Crystal  Space group  System  Functional  Remark  Total hafnium spin population [electrons]  Total niobium spin population [electrons]  Total oxygen spin population [electrons]  Total silicon spin population [electrons]
monoclinic HfO2  P21/c  Nb on Hf's site next to Si on Hf's site, charge -2, spin 1/2, about C1 symmetry  DD-PBE0 on HSE06 geometries  may be spin-contaminated  0.03  1.49  0.07  -0.60